Compound & Symmetry & System & Method & Remark & Result \\
\hline
W7MoN8 & P2 & neutral vacancy on the nitrogen sublattice (site 3 of 3), 32-site supercell & PBEsol & - & DOS within ~0.4 eV of E_F 0.448 states/eV per atom \\
Mg2Ag2In & P4/mbm & tin at the indium position, sublattice concentration 1/6 & LDA & doubtful & DOS within ~0.4 eV of E_F 0.277 states/eV per atom \\
Ba2SrZn & P4/mmm & neutral strontium on the barium site, 32-site supercell & HSE06 & - & DOS within ~0.4 eV of E_F 0.911 states/eV per atom \\
SrPtAu11 & P-1 & - & MS-B86bl & - & DOS within ~0.4 eV of E_F 0.285 states/eV per atom \\
Ru5Sn7 & I4mm & - & LDA & doubtful: the average over energy may be far from the value at the Fermi level itself, and can even change the other way & DOS within ~0.4 eV of E_F 0.725 states/eV per atom \\
Co7Pd3 & P-6m2 & iron at the cobalt position (site 3 of 4), 14.3% Fe doping & HSE06 & doubtful: the cell isn't fully relaxed & DOS within ~0.4 eV of E_F 0.379 states/eV per atom; spin polarisation near the Fermi level -40.31 %; net spin magnetisation per cell 16.42 μ_B; max. atomic spin moment m_s 3.399 μ_B \\
Cr3GaC & Cmcm & neutral N interstitial, 30-atom cell & PBEsol & doubtful: the cells may be in different spin or electronic states, so their differences needn't come from the stated change & DOS within ~0.4 eV of E_F 0.977 states/eV per atom \\
Nb2PtSi2 & C2/m & cobalt at the platinum position, sublattice concentration 1/6 & GAM & - & DOS within ~0.4 eV of E_F 0.433 states/eV per atom \\
Pd3In & Pm-3m & tin at the indium position, sublattice concentration 1/8 & TM & - & DOS within ~0.4 eV of E_F 0.735 states/eV per atom \\
Cu3Au-type NbIr3 & - & aluminum at the niobium position, sublattice concentration 1/8 & OFR2 & - & DOS within ~0.4 eV of E_F 0.487 states/eV per atom \\
La2IrAgZn & P-1 & neutral zinc on the lanthanum site (3-fold site), 30-site supercell & rev-vdW-DF2 & - & DOS within ~0.4 eV of E_F 0.635 states/eV per atom \\
Mn3SiGe & R-3m & - & r2SCAN & - & DOS within ~0.4 eV of E_F 0.561 states/eV per atom; spin polarisation near the Fermi level -43.30 %; max. atomic spin moment m_s 2.767 μ_B; ΔH_mix relative to Mn3Ge2 (R-3m) and Mn3Si2 (R-3m) -3.357 meV per atom \\
TiMoSe4 & - & arsenic at the selenium position (next to 1 Mo and 2 Ti) in a sheet, 6.25% As doping & r2SCAN & - & DOS within ~0.4 eV of E_F 0.503 states/eV per atom \\
SrMgSc2Au4 & R-3m & hafnium at the scandium position, sublattice concentration 1/8 & HSE06 & - & DOS within ~0.4 eV of E_F 0.498 states/eV per atom \\
MgFe6P4 & P-6m2 & Zn substituting for Fe (11-fold site), 16.7% Zn & LDA (VWN) & - & DOS within ~0.4 eV of E_F 0.821 states/eV per atom; spin polarisation near the Fermi level -22.49 %; net spin magnetisation per cell 1.816 μ_B; max. atomic spin moment m_s 0.779 μ_B \\
Ti5Nb5Si6 & Amm2 & - & r2SCAN & - & DOS within ~0.4 eV of E_F 0.734 states/eV per atom \\
La2PTe & R3m & neutral interstitial tellurium, 28-site supercell & PBEsol & - & DOS within ~0.4 eV of E_F 0.436 states/eV per atom \\
TiCrIr6 & P-6m2 & nickel at the iridium position (site 2 of 2), sublattice concentration 1/18 & HSEsol & - & DOS within ~0.4 eV of E_F 0.405 states/eV per atom \\
TaMo2Se2Te4 & P3m1 & - & HSE06 & - & DOS within ~0.4 eV of E_F 0.348 states/eV per atom \\
α-molybdenum diboride & P6/mmm & - & r²SCAN+D3(BJ)+SOC & - & DOS within ~0.4 eV of E_F 0.463 states/eV per atom \\
W2IrCo & P4/mmm & neutral Ir-on-Co antisite, 32-atom cell & r2SCAN & - & DOS within ~0.4 eV of E_F 0.510 states/eV per atom \\
La2Cu3Ga4Al & P-4m2 & Y substituting for La, 1 in 8 & r²SCAN+SOC & - & DOS within ~0.4 eV of E_F 0.410 states/eV per atom \\
NbMoSe3Te & Pmn21 & - & HSE06+D3(BJ) & - & DOS within ~0.4 eV of E_F 0.484 states/eV per atom \\
Ti6Ga2N & P4/mmm & - & r²SCAN+SOC & - & DOS within ~0.4 eV of E_F 0.996 states/eV per atom \\